{"formula": "ZnCdO2", "sg": "Cm, #8", "xc": "DFT (PBE)", "shortest distance from Zn to its first shell of neighbours [Å]": 1.973, "longest distance from Zn to its first shell of neighbours [Å]": 2.046}
{"formula": "Mg2Zn3O5", "sg": "Cm, #8", "xc": "DFT-LDA", "shortest distance from Zn to its first shell of neighbours [Å]": 1.947, "longest distance from Zn to its first shell of neighbours [Å]": 1.960}
{"formula": "ZnSnO3", "sg": "P2/c, #13", "xc": "DFT (PBE)", "shortest distance from Zn to its first shell of neighbours [Å]": 1.991, "longest distance from Zn to its first shell of neighbours [Å]": 2.482}
{"formula": "MgCdZn4O6", "sg": "Cm", "xc": "DFT (PBEsol)", "shortest distance from Zn to its first shell of neighbours [Å]": 1.937, "longest distance from Zn to its first shell of neighbours [Å]": 1.996}
{"formula": "CdZnMo2O8", "sg": "P2, #3", "xc": "DFT (PBEsol)", "shortest distance from Zn to its first shell of neighbours [Å]": 2.007, "longest distance from Zn to its first shell of neighbours [Å]": 2.350}